{"compound": "substitutional La on the Ru site in amorphous Ru50Zr50", "system": "avg. over sites", "method": "r²SCAN", "remark": "not checked against measurements; a learned potential made the glass; some hops end in hardly any well; only 1 site gave a value; sites were chosen for an easy hop of the host's atom", "Em (hop into adjacent Ru vacancy) [eV]": 0.28}